An O atom (bonded to 1 In, 2 Ga and 1 Zn; 2.87 Å from the defect) at an O vacancy holding one H (charge +1; as H on metal; the missing O was bonded to 1 In and 2 Zn; nearest metals Zn at 1.8 Å, In at 2.2 Å, Zn at 2.9 Å, Ga at 3.1 Å and Ga at 3.2 Å) in low-density a-InGaZnO4 model with ρ = 5.24 g·cm⁻³ was studied in LAK on r²SCAN geometries (remark: such values missed their lab check; a learned potential made the glass), where its electric quadrupole coupling constant C_Q of the O-17 nucleus equals -2.56 MHz.